Calculated properties

| formula | system | functional | remark | transition level above valence band of amorphous InGaZnO4 (0/-1) [eV] | transition level below conduction band of amorphous InGaZnO4 (0/-1) [eV] | transition level above valence band of amorphous SiO2 (0/-1) [eV] | transition level below conduction band of amorphous SiO2 (0/-1) [eV] |
|---|---|---|---|---|---|---|---|
| In_Si near the a-SiO2/a-InGaZnO4 interface | 0.9 Å into the amorphous SiO2 from interface 2, at a site bonded to 4 O | HSE06 | one site in one model; includes a wider rearrangement of the stack; this method missed its lab check | 0.80 | 1.83 | 1.89 | 5.58 |